When gaseous SO2 (name: sulfur dioxide) is calculated with binary-encounter-Bethe (BEB) theory on G0W0 levels//ωB97X-D3(BJ) (remark: this method missed its lab check), the maximum total electron-impact ionization cross section is 5.60 Å².
When gaseous SiH2MeCl (name: chloro(methyl)silane) is calculated with binary-encounter-Bethe (BEB) theory on G0W0 levels//ωB97X-D3(BJ) (remark: this method missed its lab check), the maximum total electron-impact ionization cross section is 10.5 Å².
We ran binary-encounter-Bethe (BEB) theory on G0W0 levels//ωB97X-D3(BJ) on gaseous BCl2(NEt2) (name: dichloro(diethylamino)borane) (remark: this method missed its lab check) and found that its maximum total electron-impact ionization cross section is 22.2 Å².
We ran binary-encounter-Bethe (BEB) theory on G0W0 levels//ωB97X-D3(BJ) on gaseous CF2Br2 (name: dibromodifluoromethane) (remark: this method missed its lab check) and found that its maximum total electron-impact ionization cross section is 11.5 Å².
When gaseous V(vinyl)4 (name: tetravinylvanadium) is calculated with binary-encounter-Bethe (BEB) theory on Hartree-Fock orbitals with an ωB97M-V threshold (remark: not checked against measurements), the maximum total electron-impact ionization cross section is 23.3 Å² and the electron kinetic energy at the ionisation cross-section peak (E_peak) is 74 eV.
We ran binary-encounter-Bethe (BEB) theory on G0W0 levels//ωB97X-D3(BJ) on gaseous BiO (name: bismuth monoxide) (remark: this method missed its lab check) and found that its maximum total electron-impact ionization cross section is 6.77 Å².
We ran binary-encounter-Bethe (BEB) theory on G0W0 levels//ωB97X-D3(BJ) on gaseous GaCl2(dmp) (name: dichloro(3-dimethylaminopropyl)gallium) (remark: this method missed its lab check) and found that its maximum total electron-impact ionization cross section is 25.8 Å².
We ran binary-encounter-Bethe (BEB) theory on G0W0 levels//ωB97X-D3(BJ) on gaseous CoClBr (name: bromochlorocobalt) (remark: not checked against measurements) and found that its maximum total electron-impact ionization cross section is 10.4 Å² and its electron kinetic energy at the ionisation cross-section peak (E_peak) is 74 eV.
When gaseous Sc(OH)3 (name: trihydroxoscandium) is calculated with binary-encounter-Bethe (BEB) theory on G0W0 levels//ωB97X-D3(BJ) (remark: not checked against measurements), the maximum total electron-impact ionization cross section is 10.2 Å² and the electron kinetic energy at the ionisation cross-section peak (E_peak) is 88 eV.
When gaseous Fe(O2CH) (name: (formato)iron) is calculated with binary-encounter-Bethe (BEB) theory on G0W0 levels//ωB97X-D3(BJ) (remark: not checked against measurements; a ground state's spin is unsure), the maximum total electron-impact ionization cross section is 8.79 Å² and the electron kinetic energy at the ionisation cross-section peak (E_peak) is 92 eV.
When gaseous BMe2(OAc) (name: (acetato)dimethylborane) is calculated with binary-encounter-Bethe (BEB) theory on G0W0 levels//ωB97X-D3(BJ) (remark: this method missed its lab check), the maximum total electron-impact ionization cross section is 15.8 Å².
When gaseous Si(NMe2)2 (name: bis(dimethylamido)silicon) is calculated with binary-encounter-Bethe (BEB) theory on Hartree-Fock orbitals with an ωB97M-V threshold (remark: this method missed its lab check), the maximum total electron-impact ionization cross section is 18.7 Å².
When gaseous Ir(MeCp) (name: (methylcyclopentadienyl)iridium) is calculated with binary-encounter-Bethe (BEB) theory on G0W0 levels//ωB97X-D3(BJ) (remark: not checked against measurements), the maximum total electron-impact ionization cross section is 24.5 Å² and the electron kinetic energy at the ionisation cross-section peak (E_peak) is 67 eV.
When gaseous V(OH)2 (name: dihydroxovanadium) is calculated with binary-encounter-Bethe (BEB) theory on G0W0 levels//ωB97X-D3(BJ) (remark: not checked against measurements), the maximum total electron-impact ionization cross section is 8.63 Å² and the electron kinetic energy at the ionisation cross-section peak (E_peak) is 88 eV.
When gaseous Cr(CO)5(SMe2) (name: pentacarbonyl(dimethyl sulfide)chromium) is calculated with binary-encounter-Bethe (BEB) theory on G0W0 levels//ωB97X-D3(BJ) (remark: not checked against measurements), the maximum total electron-impact ionization cross section is 29.6 Å² and the electron kinetic energy at the ionisation cross-section peak (E_peak) is 85 eV.
When gaseous SiMe3(StBu) (name: (tert-butanethiolato)trimethylsilane) is calculated with binary-encounter-Bethe (BEB) theory on G0W0 levels//ωB97X-D3(BJ) (remark: this method missed its lab check), the maximum total electron-impact ionization cross section is 29.3 Å².
When gaseous SiMe(NH2) (name: amido(methyl)silicon) is calculated with binary-encounter-Bethe (BEB) theory on Hartree-Fock orbitals with an ωB97M-V threshold (remark: this method missed its lab check), the maximum total electron-impact ionization cross section is 9.17 Å².
We ran binary-encounter-Bethe (BEB) theory on Hartree-Fock orbitals with an ωB97M-V threshold on gaseous Pt(OH)(Me-amd) (name: (N,N'-dimethylacetamidinato)(hydroxo)platinum) (remark: not checked against measurements) and found that its maximum total electron-impact ionization cross section is 21.5 Å² and its electron kinetic energy at the ionisation cross-section peak (E_peak) is 80 eV.
When gaseous CH2SH (name: sulfanylmethyl radical) is calculated with binary-encounter-Bethe (BEB) theory on G0W0 levels//ωB97X-D3(BJ) (remark: this method missed its lab check), the maximum total electron-impact ionization cross section is 7.22 Å².
We ran binary-encounter-Bethe (BEB) theory on Hartree-Fock orbitals with an ωB97M-V threshold on gaseous BMeBr (name: bromo(methyl)boron) (remark: this method missed its lab check) and found that its maximum total electron-impact ionization cross section is 8.92 Å².
When gaseous Ta(CF3)Cl4 (name: tetrachloro(trifluoromethyl)tantalum) is calculated with binary-encounter-Bethe (BEB) theory on G0W0 levels//ωB97X-D3(BJ) (remark: not checked against measurements), the maximum total electron-impact ionization cross section is 21.7 Å² and the electron kinetic energy at the ionisation cross-section peak (E_peak) is 82 eV.
When gaseous HfCl3(NMe2) (name: trichloro(dimethylamido)hafnium) is calculated with binary-encounter-Bethe (BEB) theory on G0W0 levels//ωB97X-D3(BJ) (remark: not checked against measurements), the maximum total electron-impact ionization cross section is 22.5 Å² and the electron kinetic energy at the ionisation cross-section peak (E_peak) is 71 eV.
When gaseous SnH2(NMe2) (name: (dimethylamido)dihydridotin) is calculated with binary-encounter-Bethe (BEB) theory on G0W0 levels//ωB97X-D3(BJ) (remark: this method missed its lab check), the maximum total electron-impact ionization cross section is 14.0 Å².
When gaseous GeMeI3 (name: triiodo(methyl)germane) is calculated with binary-encounter-Bethe (BEB) theory on G0W0 levels//ωB97X-D3(BJ) (remark: this method missed its lab check), the maximum total electron-impact ionization cross section is 23.2 Å².
When gaseous SeF6 (name: selenium hexafluoride) is calculated with binary-encounter-Bethe (BEB) theory on Hartree-Fock orbitals with an ωB97M-V threshold (remark: this method missed its lab check; its ionization threshold is unsure), the maximum total electron-impact ionization cross section is 8.15 Å².
We ran binary-encounter-Bethe (BEB) theory on Hartree-Fock orbitals with an ωB97M-V threshold on gaseous Sn(SiCl3)Cl3 (name: trichloro(trichlorosilyl)tin) (remark: this method missed its lab check) and found that its maximum total electron-impact ionization cross section is 22.7 Å².
When gaseous Ti(OtBu)2 (name: bis(tert-butoxo)titanium) is calculated with binary-encounter-Bethe (BEB) theory on G0W0 levels//ωB97X-D3(BJ) (remark: not checked against measurements), the maximum total electron-impact ionization cross section is 31.7 Å² and the electron kinetic energy at the ionisation cross-section peak (E_peak) is 76 eV.
We ran binary-encounter-Bethe (BEB) theory on G0W0 levels//ωB97X-D3(BJ) on gaseous AlBr3(thf) (name: tribromo(tetrahydrofuran)aluminium) (remark: this method missed its lab check) and found that its maximum total electron-impact ionization cross section is 27.6 Å².
We ran binary-encounter-Bethe (BEB) theory on G0W0 levels//ωB97X-D3(BJ) on gaseous TaCl4 (name: tantalum tetrachloride) (remark: not checked against measurements) and found that its maximum total electron-impact ionization cross section is 18.0 Å² and its electron kinetic energy at the ionisation cross-section peak (E_peak) is 68 eV.
When gaseous Ru(NH2)(hfac)(CO)2 (name: amidodicarbonyl(hexafluoroacetylacetonato)ruthenium) is calculated with binary-encounter-Bethe (BEB) theory on Hartree-Fock orbitals with an ωB97M-V threshold (remark: not checked against measurements), the maximum total electron-impact ionization cross section is 26.4 Å² and the electron kinetic energy at the ionisation cross-section peak (E_peak) is 104 eV.
When gaseous PhCHO (name: benzaldehyde) is calculated with binary-encounter-Bethe (BEB) theory on G0W0 levels//ωB97X-D3(BJ) (remark: this method missed its lab check), the maximum total electron-impact ionization cross section is 17.0 Å².
When gaseous GaH(NMe2) (name: (dimethylamido)hydridogallium) is calculated with binary-encounter-Bethe (BEB) theory on G0W0 levels//ωB97X-D3(BJ) (remark: this method missed its lab check), the maximum total electron-impact ionization cross section is 12.5 Å².